Simulation summary

We ran r2SCAN on Cr₂Co₄P₃ in Pnma and found that its formation energy per atom is -0.53 eV/atom. We ran r²SCAN+U on CuPd2O3 in Cmme and found that its formation energy per atom is -0.72 eV/atom.